First-principles data

monoclinic TlCuPaS4 (P21/m, #11) by r2SCAN meta-GGA -> plasma frequency 2.50 eV, rms Fermi velocity 7.02 ×10⁵ m/s, resistivity times mean free path 55.1 ×10⁻¹⁶ Ω m², lowest plasma frequency 0.07 eV, highest plasma frequency 4.33 eV, resistivity times mean free path along best axis 18.4 ×10⁻¹⁶ Ω m²
monoclinic Y4Nb2Al3C3 (C2/c, #15) by r2SCAN meta-GGA -> plasma frequency 2.33 eV, rms Fermi velocity 3.28 ×10⁵ m/s, resistivity times mean free path 31.1 ×10⁻¹⁶ Ω m², lowest plasma frequency 1.38 eV, highest plasma frequency 2.75 eV, resistivity times mean free path along best axis 22.8 ×10⁻¹⁶ Ω m²
orthorhombic Ti2MoGa3 (Cmmm, #65) by r2SCAN meta-GGA -> plasma frequency 2.52 eV, rms Fermi velocity 3.52 ×10⁵ m/s, resistivity times mean free path 29.6 ×10⁻¹⁶ Ω m², lowest plasma frequency 2.39 eV, highest plasma frequency 2.72 eV, resistivity times mean free path along best axis 25.1 ×10⁻¹⁶ Ω m²
cubic Er3Pd8Sb4 (Fm-3m, #225) by r2SCAN meta-GGA -> plasma frequency 2.53 eV, rms Fermi velocity 2.75 ×10⁵ m/s, resistivity times mean free path 26.6 ×10⁻¹⁶ Ω m²
orthorhombic ZrTi2 (Cmcm, #63) by r2SCAN meta-GGA -> plasma frequency 2.44 eV, rms Fermi velocity 2.26 ×10⁵ m/s, resistivity times mean free path 20.0 ×10⁻¹⁶ Ω m², lowest plasma frequency 2.33 eV, highest plasma frequency 2.54 eV, resistivity times mean free path along best axis 19.5 ×10⁻¹⁶ Ω m²
monoclinic Ti3Mn8In (Cm, #8) by r2SCAN meta-GGA -> plasma frequency 1.46 eV, rms Fermi velocity 1.41 ×10⁵ m/s, resistivity times mean free path 35.5 ×10⁻¹⁶ Ω m², lowest plasma frequency 0.93 eV, highest plasma frequency 1.85 eV, resistivity times mean free path along best axis 22.5 ×10⁻¹⁶ Ω m²
La2Zn2Si3 (Cmcm) by r2SCAN meta-GGA -> plasma frequency 2.46 eV, rms Fermi velocity 3.63 ×10⁵ m/s, resistivity times mean free path 33.6 ×10⁻¹⁶ Ω m², lowest plasma frequency 2.27 eV, highest plasma frequency 2.56 eV, resistivity times mean free path along best axis 28.2 ×10⁻¹⁶ Ω m²
trigonal Co2Al2Ge (P-3m1, #164) by r2SCAN meta-GGA -> plasma frequency 4.82 eV, rms Fermi velocity 4.49 ×10⁵ m/s, resistivity times mean free path 10.2 ×10⁻¹⁶ Ω m², lowest plasma frequency 3.79 eV, highest plasma frequency 5.27 eV, resistivity times mean free path along best axis 8.53 ×10⁻¹⁶ Ω m²
orthorhombic Ta6Ru5Pd (Immm, #71) by r2SCAN meta-GGA -> plasma frequency 4.47 eV, rms Fermi velocity 3.84 ×10⁵ m/s, resistivity times mean free path 10.6 ×10⁻¹⁶ Ω m², lowest plasma frequency 4.37 eV, highest plasma frequency 4.58 eV, resistivity times mean free path along best axis 10.1 ×10⁻¹⁶ Ω m²
Sc2Au2Al (P4/mbm) by r2SCAN meta-GGA -> plasma frequency 4.17 eV, rms Fermi velocity 4.54 ×10⁵ m/s, resistivity times mean free path 13.9 ×10⁻¹⁶ Ω m², lowest plasma frequency 3.16 eV, highest plasma frequency 5.66 eV, resistivity times mean free path along best axis 8.22 ×10⁻¹⁶ Ω m²
YMg6Ni6 (Immm) by r2SCAN meta-GGA -> plasma frequency 3.66 eV, rms Fermi velocity 3.98 ×10⁵ m/s, resistivity times mean free path 15.9 ×10⁻¹⁶ Ω m², lowest plasma frequency 2.96 eV, highest plasma frequency 4.71 eV, resistivity times mean free path along best axis 10.4 ×10⁻¹⁶ Ω m²
monoclinic La3Mg3Ru2 (C2/m, #12) by r2SCAN meta-GGA -> plasma frequency 3.03 eV, rms Fermi velocity 3.28 ×10⁵ m/s, resistivity times mean free path 19.7 ×10⁻¹⁶ Ω m², lowest plasma frequency 2.43 eV, highest plasma frequency 3.48 eV, resistivity times mean free path along best axis 15.6 ×10⁻¹⁶ Ω m²